Simulation summary

At the rev-vdW-DF2//r²SCAN+rVV10 level, the reaction O-H* + Ru(EtCp)2 → O-Ru(EtCp)* + EtCpH (Ru(EtCp)2 = bis(ethylcyclopentadienyl)ruthenium) at a full inhibitor layer of butyl(dimethylamino)dimethylsilane (bound by SiMe2(nBu)(NMe2) + H* → SiC6H15* + C2H7N; 2.1 per nm²) on amorphous SiO2 with 4.1 OH per nm² (1.45 nm² cell) (remark: not checked against measurements; one patch of a glass that a learned potential made; the separated products may be too high; the slab has a lower form) shows an E(separated products) − E(separated reactants) of 2.31 eV.
According to rev-vdW-DF2//r²SCAN+rVV10, (1,3-cyclohexadiene)(p-cymene)ruthenium adsorbed on clean W(110) surface (1.13 nm² periodic slab model) (remark: this method missed its lab check on desorption; crowded by its periodic images; the adsorbed molecule has a nearly broken bond) has a molecular adsorption energy (negative if bound) of -4.02 eV.
At the r2SCAN meta-GGA level, an unsupported (110) film with a thickness of 0.67 nm, made of Rh in Fm-3m (slab of 5 atomic layers, ordered F adlayer (9.8 atoms/nm²) on the top surface, 300 K, transport along [001]) (remark: not checked against measurements; magnetic here, unlike the bulk, perhaps spuriously; functionals differ widely on its moments) shows a G_ball/W (ΔE_F = -0.2 eV) of 9.55 G₀/nm, a G_ball/W (ΔE_F = -0.1 eV) of 9.12 G₀/nm, a G_ball/W (ΔE_F = +0.1 eV) of 8.05 G₀/nm and a G_ball/W (ΔE_F = +0.2 eV) of 8.34 G₀/nm.
At the HSE06 hybrid DFT level, a defect pair of an aluminum monovacancy and an oxygen monovacancy (V_Al–V_O) in theta-Al2O3 (charge -2, spin 1/2, on the Al site with 4 O at a mean 1.77 Å and the O site with 3 Al at a mean 1.83 Å, about Cs symmetry, nucleus: Al with 6 O at 1.81 to 2.08 Å, part of the defect, 7.49 Å from the atom with the most spin) (remark: the isotropic part lacks core polarization) shows an aluminum-27 A-tensor principal value closest to zero of 0.30 MHz, a ²⁷Al principal hyperfine constant A_ii (middle in magnitude) of 0.32 MHz and a principal ²⁷Al hyperfine coupling of largest magnitude of 0.47 MHz.
According to DFT (PBEsol), La-doped wurtzite AlN with La on 33.3% of cation sites ((0001) epitaxial film, -2% biaxial strain, alloy modeled by one Al32La16N48 SQS) (remark: not checked against measurements) has a piezoelectrically stiffened longitudinal sound velocity along the c axis of 6.98 km/s.
At the LAK ΔSCF on r²SCAN geometries level, an O atom (bonded to 2 Si at 1.60 to 1.61 Å with an angle of 146°; 5.0 Å into the amorphous SiO2 from the electrode's outer plane) in a stack of W(110)/amorphous SiO2/W(110) with an excess of 1.8 O atoms nm⁻² (remark: atoms' shifts narrowly missed their lab check; one small model of the interface; the stack has a lower, rebuilt form; the shift's zero is unsure by a few tenths of an eV) shows an E_B − ⟨E_B⟩ for O 1s (average taken in amorphous SiO2, 3–5.5 Å from the metal) of 0.29 eV.
According to scalar-relativistic MP2, a neutral Ru atom interacting with a neutral Cd atom in vacuum (state: lowest found, energy reference: free atoms) (remark: not checked against measurements) has an interaction energy ΔE_int at 2.6 Å of -0.473 eV.
At the DD-RSH-CAM level, a chromium atom occupying a carbon lattice site (Cr_C) in 4H-SiC (Wyckoff 2a site, 4-fold coordinated by Si, mean neighbour distance 1.89 Å) (remark: this method missed its lab check) shows an upper limit of the stable charge-state range of 3 e.
According to rev-vdW-DF2, the decomposition AlH3* → AlH2* + H* over Al-terminated γ-TiAl(110) (remark: this method puts whole depositions too far uphill) has an energy change of the surface reaction, each species adsorbed on its own of -0.42 eV.
At the ωB97M-V/SMD//B3LYP-D4 with no outer waters level, the aqueous species Ru(NO3)(OH)(H2O)4⁺ (octahedral, doublet, ligand bound by 1 O; ligand, in any protonation state: nitrate) (remark: a structure keeps a stray imaginary mode) shows a WBI between Ru and the ligand's donor O of 0.31, a Wiberg bond order of the Ru–hydroxide bond of 0.78, a minimum Ru–water Wiberg bond order of 0.31 and a Ru–H₂O Wiberg bond order (highest value) of 0.36.
At the r2SCAN meta-GGA level, antipolar orthorhombic Hf0.5Zr0.5O2 (space group Pbca) in which yttrium and gadolinium substitute for 6.25% and 6.25% of the cations, respectively, and 3.12% of the oxygen sites are left empty to compensate (stress-free, Hf14Zr14Y2Gd2O62 SQS supercell, one configuration) (remark: not checked against measurements) shows a minimum pseudocubic lattice parameter of 5.081 Å, an intermediate-length cell edge in the pseudocubic setting of 5.144 Å and a max(a_pc, b_pc, c_pc) of 5.272 Å.
According to RPBE-D3//r²SCAN+rVV10, HNMe2 adsorbed on AlN(0001), with NH2 on three in four of the top Al atoms and NH3 on the rest (molecularly adsorbed at 1.00 per nm²) (remark: not checked against measurements; the slab has an unscreened polarization field) has an adsorption energy, defined as E(adsorbate/surface) − E(surface) − E(free adsorbate) of -0.43 eV.
According to one-shot HSE06 on r²SCAN+rVV10 orbitals and geometries, an unsupported (011) nanosheet comprising 12 cationic layers of orthorhombic Pbcn-HfO2 (4.9 x 5.7 x 5.2 Å reference cell for hkl, uncovered surfaces) (remark: not checked against measurements; the k-mesh can miss a band edge) has an electron affinity measured from the bulk E_C to the mean of the two surface vacuum levels of 2.16 eV.
At the DFT (PBEsol) level, Nb–vacancy pair on the Al sublattice in Al3Nb in I4/mmm (D0_22 structure) (remark: not checked against measurements) shows a binding energy E_b for Al vacancy and Nb on Al's site (energy cost of separating the pair) of 0.36 eV.
According to scalar-relativistic r²SCAN, an isolated pair of neutral As and Ir atoms (lowest electronic state found, the interaction energy over the bare nuclei's repulsion) (remark: not checked against measurements; lacks spin-orbit coupling, which matters here) has a Coulomb screening function at an internuclear distance of 1 Å of 0.00538, a Coulomb screening function at an internuclear distance of 1.1 Å of 0.00368, a Coulomb screening function at an internuclear distance of 1.2 Å of 0.00246, a Coulomb screening function at an internuclear distance of 1.3 Å of 0.00159, a Coulomb screening function at an internuclear distance of 1.4 Å of 0.000980 and a Coulomb screening function at an internuclear distance of 1.5 Å of 0.000555.
According to r²SCAN+rVV10, wurtzite ZnO with Be on 25% of the cation sites ((0001) film at -2% biaxial strain, one quasi-random Zn36Be12O48 cell) (remark: not checked against measurements) has a low-frequency dielectric constant for E ⊥ c, clamped cell of 8.14 and a clamped static relative permittivity along the c axis of 9.78.